DFT results

| crystal | system | method | remark | result |
|---|---|---|---|---|
| SnF4 (001) | reaction Sn* + 4 F* + 2 SiI4(g) → Sn vacancy + SnF2I2(g) + 2 SiFI3(g) at a top Sn atom (originally bonded to 6 F), surface unit cell of 1.65 nm² | HSE06-D3(BJ)//r2SCAN+rVV10 | r2SCAN+rVV10 missed its lab check on which materials etch | overall reaction energy per atom removed 1.66 eV |
| MoSi2 | large 1-ML-high island on the (110)-oriented surface, C11b structure, unreconstructed, Wulff shape at 0 K from the step along [1-10], the step along [1-11], the step along [3-31] and the step along [001] | GGA-PBEsol | the same calculation in r2SCAN+rVV10 missed its lab check; not converged with the slab's thickness or the k-mesh | ratio of the island's greatest width to its least 3.82; share of the island's perimeter (taken by the step along [1-10]) 74 %; share of the island's perimeter (taken by the step along [1-11]) 26 %; share of the island's perimeter (taken by the step along [3-31]) 0.0 %; share of the island's perimeter (taken by the step along [001]) 0.0 % |